Calculated properties

When an In atom (bonded to 6 O at 2.01 to 2.48 Å) in am-In₂O₃ (quenched structure 1, no defects) is calculated with r2SCAN meta-GGA (remark: such values missed their lab check, which had only other elements; a learned potential made the glass), the ¹¹⁵In NMR quadrupolar coupling parameter C_Q is -259 MHz and the quadrupole asymmetry parameter η is 0.66.

When an In atom (neighbours O at 2.11, 2.12, 2.20 and 2.24 Å; H at 1.78 Å; nearest metal Zn at 3.01 Å; 1.78 Å from the defect) at an O vacancy holding one H (charge -1; as H on metal; the missing O was bonded to 2 In and 1 Zn; nearest metals In at 2.0 Å, In at 2.1 Å, Zn at 2.4 Å, Ga at 2.8 Å and Ga at 2.9 Å) in am-InGaZnO₄ is calculated with LAK on r2SCAN geometries (remark: such values missed their lab check, which had only other elements; a learned potential made the glass; metals trap two of the electrons, and in HSE06 such forms are almost never as stable as charge +1), the ¹¹⁵In NMR quadrupolar coupling parameter C_Q is 303 MHz and the quadrupole asymmetry parameter η is 0.33.

When an In atom (bonded to 5 O at 2.06 to 2.19 Å) in amorphous mixed oxide of indium, gallium and zinc in the atomic proportions 3:1:2 (quenched structure 1, no defects) is calculated with r2SCAN meta-GGA (remark: such values missed their lab check, which had only other elements; a learned potential made the glass), the ¹¹⁵In NMR quadrupolar coupling parameter C_Q is 130 MHz and the quadrupole asymmetry parameter η is 0.85.

When an In atom (bonded to 5 O; to 6 O without the defect; 2.40 Å from the defect) at an O vacancy holding one H (charge -1; as H on metal; the missing O was bonded to 3 In and 1 Ga; nearest metals Ga at 2.3 Å, In at 2.3 Å, In at 2.4 Å, In at 2.5 Å and Zn at 3.1 Å) in amorphous mixed oxide of indium, gallium and zinc in the atomic proportions 1:2:1 is calculated with r2SCAN meta-GGA (remark: such values missed their lab check, which had only other elements; a learned potential made the glass; it may ionize in a larger cell; metals trap two of the electrons, and in HSE06 such forms are almost never as stable as charge +1; includes a lasting rearrangement of the glass), the ¹¹⁵In NMR quadrupolar coupling parameter C_Q is 296 MHz and the quadrupole asymmetry parameter η is 0.43.

When an In atom (with a share of the trapped electrons; neighbours O at 2.10, 2.27 and 2.53 Å; nearest metal Zn at 2.60 Å; 3.08 Å from the defect) at interstitial H (charge -1; as a hydroxyl; nearest metals In at 2.6 Å, In at 2.6 Å, Ga at 2.6 Å, In at 3.0 Å and In at 3.1 Å) in amorphous mixed oxide of indium, gallium and zinc in the atomic proportions 2:1:1 is calculated with r2SCAN meta-GGA (remark: such values missed their lab check, which had only other elements; a learned potential made the glass; it may ionize in a larger cell; metals trap two of the electrons, and in HSE06 such forms are almost never as stable as charge +1; includes a lasting rearrangement of the glass), the ¹¹⁵In NMR quadrupolar coupling parameter C_Q is -384 MHz and the quadrupole asymmetry parameter η is 0.33.

We ran LAK on r2SCAN geometries on an In atom (bonded to 6 O; to 5 O without the defect; 3.90 Å from the defect) at an O vacancy (charge 0; the missing O was bonded to 3 In; nearest metals In at 1.7 Å, In at 2.0 Å, In at 2.1 Å, In at 3.7 Å and In at 3.7 Å) in non-crystalline In-Ga oxide of metal composition In:Ga = 3:1 (remark: such values missed their lab check, which had only other elements; a learned potential made the glass; the structure isn't a minimum in HSE06; it may ionize in a larger cell) and found that its ¹¹⁵In NMR quadrupolar coupling parameter C_Q is -418 MHz.

When an In atom (bonded to 6 O; 3.59 Å from the defect) at interstitial H (charge -1; as H on metal; nearest metals Zn at 1.7 Å, In at 2.0 Å, Zn at 3.0 Å, In at 3.0 Å and Zn at 3.5 Å) in amorphous In-Ga-Zn oxide (In:Ga:Zn = 2:1:3) is calculated with HSE06 on r2SCAN geometries (remark: such values missed their lab check, which had only other elements; a learned potential made the glass; usually not the lowest form at this charge), the ¹¹⁵In NMR quadrupolar coupling parameter C_Q is 110 MHz.

We ran HSE06 on r2SCAN geometries on an In atom (bonded to 5 O at 2.08 to 2.23 Å) in amorphous mixed oxide of indium, gallium and zinc in the atomic proportions 4:2:3 (quenched structure 2, no defects) (remark: such values missed their lab check, which had only other elements; a learned potential made the glass) and found that its ¹¹⁵In NMR quadrupolar coupling parameter C_Q is -97 MHz.

When an In atom (bonded to 5 O and 1 H; to 5 O without the defect; 2.10 Å from the defect) at an O vacancy holding two H (charge 0; as two H on metals; the missing O was bonded to 3 In and 1 Zn; nearest metals In at 2.1 Å, In at 2.1 Å, In at 2.1 Å, In at 3.3 Å and In at 3.8 Å) in amorphous In-Ga-Zn oxide (In:Ga:Zn = 4:1:1) is calculated with HSE06 on r2SCAN geometries (remark: such values missed their lab check, which had only other elements; a learned potential made the glass; includes a lasting rearrangement of the glass), the ¹¹⁵In NMR quadrupolar coupling parameter C_Q is -127 MHz.

We ran r2SCAN meta-GGA on an In atom (bonded to 5 O; 2.80 Å from the defect) at interstitial H (charge -1; as a hydroxyl; nearest metals Zn at 2.4 Å, Zn at 2.4 Å, Zn at 2.6 Å, Ga at 2.7 Å and Ga at 2.8 Å) in amorphous mixed oxide of indium, gallium and zinc in the atomic proportions 1:3:6 (remark: such values missed their lab check, which had only other elements; a learned potential made the glass; metals trap two of the electrons, and in HSE06 such forms are almost never as stable as charge +1; includes a lasting rearrangement of the glass) and found that its ¹¹⁵In NMR quadrupolar coupling parameter C_Q is 136 MHz and its quadrupole asymmetry parameter η is 0.55.

When an In atom (bonded to 5 O; 2.97 Å from the defect) at an O vacancy holding one H (charge +1; as H on metal; the missing O was bonded to 1 In and 3 Zn; nearest metals Zn at 2.0 Å, Zn at 2.1 Å, Zn at 2.4 Å, In at 2.5 Å and In at 3.0 Å) in amorphous In-Ga-Zn oxide (In:Ga:Zn = 3:1:1) is calculated with r2SCAN meta-GGA (remark: such values missed their lab check, which had only other elements; a learned potential made the glass), the ¹¹⁵In NMR quadrupolar coupling parameter C_Q is -173 MHz and the quadrupole asymmetry parameter η is 0.57.

When an In atom (bonded to 5 O at 2.10 to 2.24 Å) in non-crystalline In-Ga oxide of metal composition In:Ga = 1:1 (quenched structure 4, no defects) is calculated with r2SCAN with semicore states (remark: such values missed their lab check, which had only other elements; a learned potential made the glass), the ¹¹⁵In NMR quadrupolar coupling parameter C_Q is 274 MHz.

When an In atom (bonded to 6 O at 2.10 to 2.35 Å) in amorphous In-Ga-Zn oxide (In:Ga:Zn = 2:2:1) (defect-free, quenched sample 1) is calculated with r2SCAN with semicore states (remark: such values missed their lab check, which had only other elements; a learned potential made the glass; the sign means little, as η is near 1), the ¹¹⁵In NMR quadrupolar coupling parameter C_Q is 155 MHz.

When an In atom (with a share of the trapped electrons; neighbours O at 2.11, 2.14, 2.14 and 2.60 Å; nearest metal In at 2.75 Å; 3.91 Å from the defect) at an O vacancy holding one H (charge -1; as H on metal; the missing O was bonded to 4 Ga; nearest metals Ga at 1.7 Å, Ga at 2.0 Å, Ga at 2.2 Å, Ga at 2.2 Å and Ga at 3.3 Å) in non-crystalline In-Ga oxide of metal composition In:Ga = 1:2 is calculated with r2SCAN meta-GGA (remark: such values missed their lab check, which had only other elements; a learned potential made the glass; it may ionize in a larger cell; metals trap two of the electrons, and in HSE06 such forms are almost never as stable as charge +1), the ¹¹⁵In NMR quadrupolar coupling parameter C_Q is -207 MHz and the quadrupole asymmetry parameter η is 0.71.

When an In atom (bonded to 5 O; 2.94 Å from the defect) at interstitial H (charge -1; as a hydroxyl; nearest metals In at 2.2 Å, Zn at 2.4 Å, Zn at 2.5 Å, In at 2.5 Å and In at 2.9 Å) in amorphous mixed oxide of indium, gallium and zinc in the atomic proportions 5:1:6 is calculated with r2SCAN meta-GGA (remark: such values missed their lab check, which had only other elements; a learned potential made the glass; metals trap two of the electrons, and in HSE06 such forms are almost never as stable as charge +1; includes a lasting rearrangement of the glass), the ¹¹⁵In NMR quadrupolar coupling parameter C_Q is -119 MHz and the quadrupole asymmetry parameter η is 0.21.

When an In atom (bonded to 5 O at 2.02 to 2.28 Å) in amorphous mixed oxide of indium, gallium and zinc in the atomic proportions 10:1:1 (quenched structure 3, no defects) is calculated with r2SCAN meta-GGA (remark: such values missed their lab check, which had only other elements; a learned potential made the glass), the ¹¹⁵In NMR quadrupolar coupling parameter C_Q is -354 MHz and the quadrupole asymmetry parameter η is 0.55.